{"compound": "LiF", "system": "neutral V_F, supercell of 32 atoms", "method": "PBEsol+D3(BJ)", "total spin moment per cell [μ_B]": 1, "maximum local spin moment [μ_B]": 0.029}